DFT (r2SCAN) gives Co2GeS4 [Pmn21] a site magnetic moment (max.) of 2.22 μ_B, a saturation magnetization of 0.00 T and a lowest energy among non-FM spin configurations, referenced to FM of -114 meV per magnetic atom.

r²SCAN+rVV10 predicts that Bi2VTe5 [#166] (remark: the magnetic order is undecided) has a site magnetic moment (max.) of 1.98 μ_B, a saturation magnetization of 0.07 T, a magnitude of the spin polarisation of the Fermi-level density of states of 42 % and a lowest energy among non-FM spin configurations, referenced to FM of 0.0 meV per magnetic atom.

DFT (r2SCAN) gives Sr2Ag2O3 [#139] a cell volume per atom of 18 Å³ per atom.

r²SCAN+U gives Ca4NiO5 [Pmma] a formation enthalpy of -2.8 eV per atom.

DFT (r2SCAN) predicts that A15 Nb3Ga has a formation enthalpy of -0.2 eV per atom.

r²SCAN+rVV10 gives La2GeTe4 [#62] a net magnetic moment μ of 0.0 μ_B/atom.

DFT (r2SCAN) predicts that Cu4WO5 [#28] has a theoretical density of 6.63 g/cc, an energy relative to the most stable decomposition products of 37 meV/atom and a crystal binding energy relative to isolated atoms of 4.97 eV per atom.

hybrid DFT (HSE06) predicts that cubic rubidium telluride has a calculated band gap Eg of 2.7 eV. Measurements on Rb2Te (phase not stated) find a band gap of 3.3 eV.

spin-polarised G0W0 from HSE06 gives Ag3Mn(NO3)F6 [P1] (start: HSE06) a separation between the conduction band edge and the lowest unoccupied d level in G₀W₀ starting from HSE06 of 0.00 eV.

DFT (r2SCAN) predicts that TbInSiO5 [P21/c] has a formation enthalpy of -3.0 eV per atom.

r²SCAN+rVV10 predicts that Co2Al2S5 [#164] has a cell volume per atom of 18 Å³ per atom.

r²SCAN+rVV10 predicts that (H3O)Ru3O6(SO4)2 [#160] has a bulk modulus B0 of 54 GPa.